First-principles data

We ran transition-state theory on r2SCAN+rVV10 (no better than guessing on published processes) on the initial uptake of tricarbonyl(trimethylenemethane)ruthenium after the inhibitor methanethiol (100 Pa; a layer with a one-molecule gap in each cell wherever it stays) on clean TiN(100) vs. a-SiO2 with 4.1 OH/nm² (precursor at 10 Pa) (remark: this method missed its lab check on sticking probabilities; first steps on ideal surfaces, not a film's selectivity; one patch of a glass that a learned potential made; the limits are for a further step that takes 1 s or no time; the reference surface relaxed to a lower form; the slab has a lower form; this approach missed its lab check on selectivity; uptake on TiN(100) is rough) and found that its lower limit of log10 of the uptake rate on TiN(100) over that on SiO2 at 250 °C is -13.7, its lower limit of log10 of the uptake rate on TiN(100) over that on SiO2 at 350 °C is -11.6, its upper-bound log10 uptake-rate ratio TiN(100)/SiO2 at 250 °C is -12.2 and its upper-bound log10 uptake-rate ratio TiN(100)/SiO2 at 350 °C is -8.4.